{"formula": "NbVB2", "sg": "P21/m", "case": "P21/m order with 40% unlike pairs", "xc": "DFT-PBEsol", "electronic density of states near the Fermi level (within about 0.4 eV) [states/eV per atom]": 0.300, "relative energy E_rel (reference: Amm2 ordering) [meV atom⁻¹]": 4.123}
{"formula": "NbW₂MoS₈", "sg": "Pmm2", "case": "[001], [100] shear strain component = +1.2%", "xc": "GFN1-xTB (tight binding)", "electronic density of states near the Fermi level (within about 0.4 eV) [states/eV per atom]": 0.390, "total energy per atom referenced to zero strain [meV atom⁻¹]": 0.487, "shear stress [GPa]": 0.770}
{"formula": "MgPd₄O₈", "sg": "R3̄m", "case": "[112̄0], [11̄00] shear strain component = +2.4%", "xc": "DFT (LDA)", "remark": "doubtful: the cells may differ in a second way, such as a distortion that only some of them made, so their differences needn't come from the stated change", "electronic density of states near the Fermi level (within about 0.4 eV) [states/eV per atom]": 0.519}
{"formula": "TaW₃S₄Se₄", "sg": "Imm2", "xc": "r²SCAN+D3(BJ)+SOC", "electronic density of states near the Fermi level (within about 0.4 eV) [states/eV per atom]": 0.262}
{"formula": "ordered Ta₀.₂₅Nb₀.₇₅CoP", "sg": "Pm", "case": "at 9 gigapascals", "xc": "TPSS", "electronic density of states near the Fermi level (within about 0.4 eV) [states/eV per atom]": 0.676}
{"formula": "Zn₇S₅Se₂", "sg": "R3̄m", "case": "at 4 gigapascals", "xc": "DFT-PBEsol", "electronic density of states near the Fermi level (within about 0.4 eV) [states/eV per atom]": 0.195}
{"formula": "Ti5PbSi2", "sg": "I4/mcm", "case": "on the lattice of Ti5GeSi2", "xc": "DFT-r2SCAN", "electronic density of states near the Fermi level (within about 0.4 eV) [states/eV per atom]": 0.909}
{"formula": "TiCo₂", "sg": "I4₁/amd", "xc": "SOGGA", "electronic density of states near the Fermi level (within about 0.4 eV) [states/eV per atom]": 1.110, "spin polarisation of the electronic states near the Fermi level [%]": -9.38, "largest single-site spin moment (m_max) [μB]": 0.166}
{"formula": "SnGe₃Si₁₀", "sg": "R3m", "case": "under biaxial strain of +2% in the (0001) plane", "xc": "revTPSS", "electronic density of states near the Fermi level (within about 0.4 eV) [states/eV per atom]": 0.080}
{"formula": "V11Mo", "sg": "Immm", "case": "-0.75% uniaxial strain along [010]", "xc": "DFT (LDA)", "electronic density of states near the Fermi level (within about 0.4 eV) [states/eV per atom]": 1.530}
{"formula": "Hf₅PbSe₈", "sg": "C2/m", "case": "+2% (100) biaxial strain, out-of-plane dimension fixed", "xc": "r²SCAN+rVV10", "electronic density of states near the Fermi level (within about 0.4 eV) [states/eV per atom]": 0.461, "total energy per atom referenced to zero strain [meV atom⁻¹]": 8.720, "mean in-plane stress σ∥ (positive = tensile) [GPa]": 2.851}
{"formula": "Y₂Pt", "sg": "Pnma", "case": "under biaxial strain of -1% in the (100) plane", "xc": "DFT-PBEsol", "electronic density of states near the Fermi level (within about 0.4 eV) [states/eV per atom]": 0.927, "total energy per atom referenced to zero strain [meV atom⁻¹]": 2.010, "mean in-plane stress σ∥ (positive = tensile) [GPa]": -1.193}
{"formula": "Pd₅Ag₂Cu₂Sn₃", "sg": "Imm2", "case": "uniaxially strained by -2.4% along [001]", "xc": "DFT-r2SCAN", "electronic density of states near the Fermi level (within about 0.4 eV) [states/eV per atom]": 0.367, "total energy per atom referenced to zero strain [meV atom⁻¹]": 1.052, "uniaxial tensile stress (negative in compression) [GPa]": -0.745}
{"formula": "Mg₂GdAu", "sg": "I4/mmm", "xc": "DFT-r2SCAN", "electronic density of states near the Fermi level (within about 0.4 eV) [states/eV per atom]": 0.326, "Voigt–Reuss–Hill shear modulus [GPa]": 28.04, "modulus of elasticity (Hill average) [GPa]": 73.56, "highest Γ-point phonon frequency of the simulation cell [cm^-1]": 265.6, "largest single-site spin moment (m_max) [μB]": 7.369, "VRH Poisson's ratio": 0.312}
{"formula": "ordered SnS₀.₂SeTe₀.₈", "sg": "P3m1", "xc": "r²SCAN+D3(BJ)", "electronic density of states near the Fermi level (within about 0.4 eV) [states/eV per atom]": 0.237}
{"formula": "mu-Nb₇Co₆", "case": "at 16 gigapascals", "xc": "WC", "electronic density of states near the Fermi level (within about 0.4 eV) [states/eV per atom]": 1.002}
{"formula": "TiCuAg", "sg": "P6/mmm", "xc": "TM", "electronic density of states near the Fermi level (within about 0.4 eV) [states/eV per atom]": 0.746}
{"formula": "Ti₃W₃CN₅", "sg": "P3m1", "xc": "DFT-PBEsol", "electronic density of states near the Fermi level (within about 0.4 eV) [states/eV per atom]": 0.436}
{"formula": "W₂AuSe₄", "sg": "Fd3̄m", "xc": "DFT-r2SCAN", "remark": "doubtful: the cells may be in different spin or electronic states, so their differences needn't come from the stated change", "electronic density of states near the Fermi level (within about 0.4 eV) [states/eV per atom]": 0.921, "Voigt–Reuss–Hill shear modulus [GPa]": 4.75, "modulus of elasticity (Hill average) [GPa]": 14.05, "C11 [GPa]": 116.4, "C12 [GPa]": 102.0, "C44 [GPa]": 3.58}
{"formula": "NbW2MoSe8", "sg": "P3m1", "xc": "LDA+SOC", "electronic density of states near the Fermi level (within about 0.4 eV) [states/eV per atom]": 0.243}
{"formula": "Nb16CuPt", "sg": "Cmmm", "case": "+1.6% biaxial strain in the (010) plane", "xc": "DFT-PBEsol", "electronic density of states near the Fermi level (within about 0.4 eV) [states/eV per atom]": 0.971, "total energy per atom referenced to zero strain [meV atom⁻¹]": 5.988, "mean in-plane stress σ∥ (positive = tensile) [GPa]": 3.319}
{"formula": "TiFe2In", "sg": "P4/mmm", "case": "spins up-down-up-down", "xc": "DFT-r2SCAN", "electronic density of states near the Fermi level (within about 0.4 eV) [states/eV per atom]": 0.710, "largest single-site spin moment (m_max) [μB]": 2.439}
{"formula": "Ti₈NiHg₃", "sg": "P4/mmm", "xc": "r²SCAN+rVV10", "electronic density of states near the Fermi level (within about 0.4 eV) [states/eV per atom]": 0.872}
{"formula": "CaWO₃", "sg": "P2₁/c", "xc": "DFT-r2SCAN", "electronic density of states near the Fermi level (within about 0.4 eV) [states/eV per atom]": 0.255}